First-principles data

Compound, Space group, System, Functional, Remark, Result
bare tungsten(110), -, "reaction MoCl5 → MoCl4* + Cl* at a full inhibitor layer of dichlorodimethylsilane (bound by SiMe2Cl2 → SiC2H6* + 2 Cl*; 2.0 per nm²), 1.48 nm² slab cell, gas phase at 10 Pa", transition-state theory on rev-vdW-DF2//r2SCAN+rVV10, "not checked against measurements; an unconfirmed saddle; the inhibitors move aside, over an unknown barrier; with estimated vibrations", "log10(net TOF / s⁻¹) at 250 °C, without competing reactions 4.1; log10(net TOF / s⁻¹) at 400 °C, without competing reactions 4.1; log10(net TOF / s⁻¹) at 550 °C, without competing reactions 4.0"
wurtzite AlN, P63mc, "O on N's site, charge -1, O relaxed off the site", r²SCAN, -, distance r(O–Al) to the nearest Al (counting atoms neighbouring O or its initial position) 1.74 Å; O–Al stretching force constant for the nearest Al among the neighbors of O and of its initial site 16.1 eV/Å²; O–Al distance for the 2nd to 3rd nearest Al atoms among the neighbors of O and of its initial site 1.83 Å; longitudinal force constant between O and each of the 2nd to 3rd nearest Al atoms neighboring it or its starting site 9.3 eV/Å²; O–Al distance (4th nearest Al among the neighbors of O and of its original site) 2.80 Å; radial force constant for the 4th shortest O–Al contact (counting Al atoms neighbouring O or its unrelaxed site) 0.5 eV/Å²
gas-phase reaction LaCl3(AsH3) → LaCl3 + AsH3, -, -, a collision-limit estimate on PBE0-D3(BJ), not checked against measurements, log10 of an upper bound on the high-pressure rate constant in s⁻¹ at 200 °C 10.8; log10 of an upper bound on the high-pressure rate constant in s⁻¹ at 300 °C 11.9; log10 of an upper bound on the high-pressure rate constant in s⁻¹ at 400 °C 12.7
iridium monosilicide (IrSi), "Pnma, no. 62", Ir_Si–V_Si defect complex, RPBE + transition-state theory with r2SCAN vibrations, "the same calculation in r2SCAN missed its lab check on diffusion in compounds; the perfect crystal would probably distort at 0 K; a lower path may exist; the crystal distorts easily, so it may depend on the cell", base-10 logarithm of the c-axis defect diffusivity in cm²/s at 300 °C -15.4
"a-SiOₓ (x = 1.5, Si₄₄O₆₆ model)", -, "reaction Si-O + HF → Si-F + H-O of one molecule with one Si-O bond, single typical bond, r = 1.63 Å, nearest neighbors 3 O + 1 Si for the attacked Si and 2 Si for the leaving O, θ(Si–O–Si) = 137°", rev-vdW-DF2 on r2SCAN+rVV10 geometries, the same calculation in r2SCAN+rVV10 missed its lab check on reaction energies; the glass is a bond-switching model, product-state energy with the free molecule plus empty glass as the zero of energy (negative = more stable) 0.46 eV
aqueous [Ce(C6H4O2)(OH)(H2O)4], -, "pentagonal bipyramidal, doublet, ligand bound by 2 phenolic O; ligand, in any protonation state: catecholate", B3LYP-D4/C-PCM with 12 explicit outer waters, -, mean bond length from Ce to the ligand's phenolic O 2.450 Å; mean cerium–oxygen distance for coordinated OH⁻ 2.370 Å; average Ce–OH₂ bond length 2.632 Å; n_HB donated to outer-shell waters 7; number of solute–outer water hydrogen bonds with the solute as acceptor 9
polar orthorhombic (Pca21) Hf0.5Zr0.5O2 with Be on 3.12% of the cation sites and compensating vacancies on 1.56% of the O sites, -, "(111) film at +2% biaxial strain, one quasi-random Zr16Hf15BeO63 cell", GGA-PBEsol, not checked against measurements, a-axis length 5.273 Å; lattice constant b 5.081 Å; lattice constant c 5.099 Å
the first transition state in the aqueous cleavage of the Si-Si bond of Si(SiH3)F2-SiH3 (a cluster model of silicon) by water (helped by NH3), -, "3 further explicit waters, etchant at 1 mol/L, associative path; at this point: Si-O forms and 2 H transfers", B3LYP-D4/C-PCM, -, length of the Si–Si bond to the leaving group 2.354 Å; absolute value of the imaginary frequency 593 cm-1; bond-forming Si–O distance 1.972 Å; forming bond–leaving group bond angle 88 °
"dissociative attachment of a free electron to ZrF₄(PH₃) (gas phase, products ZrF₃(PH₃)⁻ and F)", -, -, B2GP-PLYP-D3(BJ)//ωB97X-D3(BJ), not checked against measurements; a ground state's spin is unsure, thermochemical threshold E_th(0 K) 6.10 eV
"In-Ga-Zn oxide (amorphous, 10:1:1 metal atomic ratio)", -, "O atom (bonded to 3 In; 3.93 Å from the defect) at interstitial H (charge -1; as H on metal; nearest metals In at 1.9 Å, In at 2.2 Å, In at 2.5 Å, In at 3.4 Å and In at 3.6 Å)", LAK on r2SCAN geometries, such values missed their lab check; a learned potential made the glass; usually not the lowest form at this charge; includes a lasting rearrangement of the glass, ¹⁷O quadrupole coupling constant (C_Q) 3.66 MHz
Cu, Fm-3m, "cleavage through a sheet of Ta on Cu sites in the (111) plane, 4.52 Ta per nm² or 1 per 4 primitive cells of the plane, neutral cell, cut between atomic planes 2.06 Å apart, with Ta on the relaxed surface after cleaving", r²SCAN, -, net Bader charge of tantalum 0.98 e; nearest Ta–Cu separation 2.531 Å; Ta height above the topmost host atom 0.15 Å
amorphous In-Ga-Zn oxide (In:Ga:Zn = 1:3:2), -, "O atom (bonded to 1 In and 2 Ga; 3.53 Å from the defect) at an O vacancy (charge 0; the missing O was bonded to 1 In, 1 Ga and 1 Zn; nearest metals Ga at 1.4 Å, Zn at 1.6 Å, In at 2.4 Å, Ga at 3.1 Å and In at 3.4 Å)", LAK on r2SCAN geometries, such values missed their lab check; a learned potential made the glass, ¹⁷O quadrupole coupling constant (C_Q) 4.55 MHz
gaseous ZrBr, -, name: zirconium monobromide, ωB97M-V without VV10//ωB97X-D3(BJ), not checked against measurements; a ground state's spin is unsure, rotationally averaged electronic polarisability in the static limit 18.8 Å³
an isolated pair of neutral Cl and Sc atoms, -, lowest electronic state found, scalar-relativistic r2SCAN, -, ε_HOMO(R = 1.6 Å) -3.71 eV; ε_HOMO(R = 1.8 Å) -3.89 eV; ε_HOMO(R = 2 Å) -2.97 eV
"bare, unpassivated (1̄11) surface of the monoclinic polymorph of ZrO₂", -, "N atom (bonded to 2 C and Si, and to Zr of the surface) of intact adsorbed SiMe3(NMe2), surface coverage 0.75 nm⁻²", HSE06 ΔSCF on r2SCAN+rVV10 geometries, not checked against measurements, N 1s core-level shift relative to N bonded to 2 C and one Si in gas-phase SiMe3(NMe2) 0.52 eV
tantalum substituting for aluminum at the 180-degree domain wall on (213̄0) in wurtzite AlN, -, "kinked IDB*, kink spacing 2½ cells, migrating by kink motion, charge state +2, one defect per 82 Å² of wall", HSE06 on r2SCAN+rVV10 geometries, not checked against measurements, "domain-wall motion barrier without the defect, for the same wall area 1.011 eV"
"In-Ga-Zn oxide (amorphous, 5:1:6 metal atomic ratio)", -, "Zn atom (neighbours O at 1.87, 1.88 and 1.92 Å; nearest metal Zn at 3.03 Å; 2.02 Å from the defect) at an O vacancy (charge +1; the missing O was bonded to 1 In, 1 Ga and 2 Zn; nearest metals Ga at 1.7 Å, Zn at 1.8 Å, Zn at 2.0 Å, In at 2.6 Å and Zn at 3.3 Å)", LAK on r2SCAN geometries, a learned potential made the glass; this form is never the stable one in HSE06, integrated s spin density within the atom's PAW sphere 0.001 electrons; atomic p spin population (PAW sphere) 0.012 electrons; d-projected spin population within the atomic PAW sphere 0.013 electrons
gas-phase dissociative electron attachment e⁻ + Ta(NtBu)(NH2)2 → Ta(NH2)2⁻ + NtBu, -, -, PBE0-D3(BJ)//ωB97X-D3(BJ), not checked against measurements, thermochemical threshold E_th(0 K) 5.72 eV
hydroxylated monoclinic HfO₂(1̄11) with 2.3 terminal and 2.3 bridging OH/nm², -, "reaction O-H* + SiH2(NEt2)2 → O-SiH2(NEt2)* + HNEt2 (first ligand exchange), 1.31 nm² surface cell", ωB97M-V//r2SCAN+rVV10, not checked against measurements; the by-product is still bonded; the reference surface relaxed to a lower form, "E(adsorbed products) − E(separated reactants), before desorption -1.28 eV; energy cost of desorbing the gaseous product from the surface 1.05 eV"
GaN (space group P63mc) with 2.08% Zn occupancy of the Ga sites (9.2×10²⁰ Zn atoms per cm³), -, "regularly spaced neutral dopants, constrained to the pristine r2SCAN cell, no SO coupling", LAK on r2SCAN geometries, the same calculation in HSE06 missed its lab check, theoretical doped-minus-undoped band gap difference using the host-like band edges -0.061 eV
C40 VSi₂(0001) homojunction at an interfacial O coverage of 2.8 atoms nm⁻², -, "stacking from bottom to top, close-packed rows parallel", r²SCAN, this method missed its lab check; an idealized interface, work of separation at the weakest cut 2.77 J m⁻²
surface reaction CH₂NH_ads → CH₂_ads + NH_ads at the Al/Ir-terminated (110) surface of IrAl, -, -, harmonic transition-state theory on RPBE//rev-vdW-DF2, -, "log10(k_1/s⁻¹), forward step, T = 200 °C 3.4; log10(k_1/s⁻¹), forward step, T = 300 °C 5.1; log10(k_1/s⁻¹), forward step, T = 400 °C 6.4; 300 °C reverse rate constant per site at unit coverages, log10(k/s⁻¹) 5.4; log10 of the fraction of gas-phase collisions with the surface that lead to reaction at 300 °C -6.3"
gas-phase reaction cyclo[CH2CH2CH2CH2CH2] → cyclo[CH2CH2CH2CHCH] + H2, -, -, PBE0-D3(BJ), the same calculation in ωB97M-V missed its lab check on main-group barriers, single-step activation enthalpy at 298 K 473.7 kJ/mol; Eyring activation entropy at 298 K and 1 bar (single step) 19 J/(mol K)
boron nitride (BN), "F4̄3m, no. 216", "Pᵢ center, defect charge of +3", r²SCAN, -, minimum principal value of the onsite force-constant tensor Φ_ii of the phosphorus atom 42.5 eV/Å²; P self-force constant in the principal direction of intermediate stiffness 53.0 eV/Å²; maximum principal value of the onsite force-constant tensor Φ_ii of the phosphorus atom 53.0 eV/Å²
free-standing fluorite (Fm-3m) CeO₂(110) slab with 8 cation layers, -, "O → 2 Cl substitution, 1 per 42 Å² on each side", r2SCAN+rVV10, not checked against measurements, "cation layer 1 effective coordination number (layers numbered from the surface, mean of top and bottom) 6.1; cation layer 2 effective coordination number (layers numbered from the surface, mean of top and bottom) 7.7; cation layer 3 effective coordination number (layers numbered from the surface, mean of top and bottom) 8.0; cation layer 4 effective coordination number (layers numbered from the surface, mean of top and bottom) 8.0"
amorphous In-Ga oxide (In:Ga = 1:2), -, "O atom (bonded to 1 In and 2 Ga; 2.74 Å from the defect) at interstitial H (charge -1; as H on metal; nearest metals Ga at 1.8 Å, In at 1.9 Å, In at 2.7 Å, Ga at 2.9 Å and Ga at 3.4 Å)", LAK on r2SCAN geometries, such values missed their lab check; a learned potential made the glass; usually not the lowest form at this charge, ¹⁷O quadrupole coupling constant (C_Q) 3.23 MHz
platinum (Pt), "Fm3̄m, no. 225", "under (110)[001] shear, all other stress components relaxed", RPBE, not checked against measurements; sensitive to the electronic smearing; in r2SCAN an instability sets in before the peak, engineering shear strain γ at the ideal shear strength 16 %
the gas-phase reaction SeMe2 + NH3 → SeMe(NH2) + CH4, -, -, transition-state theory on PBE0-D3(BJ)//ωB97M-V, not checked against measurements; the barrier from the reactants' complex may be much higher, log10 of the pseudo-first-order rate constant in s⁻¹ at 100 Pa of co-reactant and 200 °C -35.3; log10 of the pseudo-first-order rate constant in s⁻¹ at 100 Pa of co-reactant and 300 °C -28.6; log10 of the pseudo-first-order rate constant in s⁻¹ at 100 Pa of co-reactant and 400 °C -23.8
α-cristobalite SiO2(101) with 4.9 single silanols per nm², -, "band of the O-H stretch of hydrogen-bonded OH bonded to Si (the higher in wavenumber of 2 such; one mode per cell) at the reacting site after the step O-H* + SiMe2(NMe2)2 → O-SiMe(NMe2)2* + CH4, 1.6 nm² cell", rev-vdW-DF2, the product may have lower forms, ⟨d⟩ of the stretching bonds 0.987 Å
"clean Si(001)-2×1, with one P atom in the nearest like top site that isn't bonded to the site", -, "reaction GeH4(g) → GeH3* + H* (dissociative adsorption) at the two atoms of one dimer (bare Si and bare Si), 2.36 nm² cell", rev-vdW-DF2//r2SCAN+rVV10, not checked against measurements, precursor-state adsorption energy before reaction (negative = bound) -0.36 eV; reaction energy from separated reactants to product -2.22 eV
gaseous VO(OH)2⁻, -, "triplet, anion of: dihydroxooxovanadium", ωB97M-V//ωB97X-D3(BJ), "the singlet is spin-contaminated, so the true gap may differ much", electronic energy of the singlet state with respect to the triplet state 0.15 eV
gas-phase dissociative electron attachment e⁻ + RhCp(thf) → RhCp⁻ + THF, -, thf: tetrahydrofuran, B2GP-PLYP-D3(BJ)//ωB97X-D3(BJ), not checked against measurements, thermochemical threshold E_th(0 K) 0.22 eV